Q: What does r2SCAN give for tetragonal Ca5Ag4Sn (space group P4/mmm)?
A: The bare conduction-electron plasma energy Ep is 5.40 eV, the lowest principal unscreened plasma frequency is 3.67 eV, the lowest volume plasmon energy Ep is 10.32 eV, the plasmonic quality factor −ε1/ε2 at 633 nm is 1.2, the percentage of solar radiation absorbed by an opaque slab is 30 % and the VLT (10 nm film) is 50 %.

Q: What does r2SCAN give for rhombohedral Ta3Fe4Ga (space group R-3m)?
A: The principal EFG component Vzz at the Ga site is 0.94 ×10²¹ V/m², the asymmetry parameter η of the Ga EFG tensor is 0.22, the Ga quadrupolar coupling constant CQ (absolute value) is 3.89 MHz and the highest pure quadrupole resonance frequency of gallium is 1.96 MHz.

Q: What does r2SCAN give for rhombohedral Sc5Al2 (space group R-3m)?
A: The average volume per atom is 21.5 Å3/atom.

Task: estimate the r2SCAN shifted to the HSE06 gap result for tetragonal CaCdO2 (space group P4/mmm).
Answer: zero-frequency electronic refractive index 2.05, high-frequency dielectric constant ε∞ 4.21, refractive index n (λ = 589 nm) 2.13, long-wavelength birefringence 0.006, double refraction for 589 nm light 0.009 and photon energy hν at the 1 per micron onset of direct absorption 2.84 eV

Q: What does r2SCAN give for orthorhombic NaLiSe (space group Pnma)?
A: The hole effective mass along a is 0.63 m_e, the effective mass of holes in the c direction is 1.9 m_e and the hole effective mass along the b axis is 3.2 m_e.

Task: estimate the r2SCAN result for Co3Ni12Ir (space group P4/mmm).
Answer: average partial charge on cobalt by Bader partitioning 0.23 e, average partial charge on nickel by Bader partitioning -0.01 e and average partial charge on iridium by Bader partitioning -0.55 e

Task: estimate the r2SCAN result for triclinic KPr(SO4)2 (space group P-1).
Answer: elastic tensor component C45 3.4 GPa, elastic tensor component C46 -5.1 GPa and elastic tensor component C56 -12.0 GPa

Task: estimate the r2SCAN+rVV10 result for tetragonal RbEu2Br5 (space group I4/mcm).
Answer: μ0M 0.65 T

Task: estimate the r2SCAN shifted to the HSE06 gap result for monoclinic Ba2CuTeO6 (space group C2/m).
Answer: photon energy hν at the 1 per micron onset of direct absorption 3.47 eV, calculated energy difference ΔE (absorption onset minus band gap) 0.09 eV, photon energy hν at the 10 per micron onset of direct absorption 4.02 eV, absorption coefficient at 589 nm from direct transitions 0.00 per μm and ideal PCE at 0.5 μm absorber thickness (direct transitions only) 1.3 %

Task: estimate the r2SCAN + SOC result for brüggenite (Ca(IO3)2·H2O).
Answer: r2SCAN+SOC band gap 4.10 eV

Task: estimate the r2SCAN result for monoclinic LiRu3O8 (space group P2_1/c).
Answer: electron occupation of the 4d subshell per ruthenium atom 5.6, occupied Ru 4d band center relative to the valence band maximum -4.41 eV, electron occupation of the 2p subshell per oxygen atom 4.8 and occupied O 2p band center relative to the valence band maximum -3.90 eV

Task: estimate the r2SCAN+U result for trigonal Ca3Fe3SbSi2O14 (space group P321).
Answer: electron band mass 6.10 m_e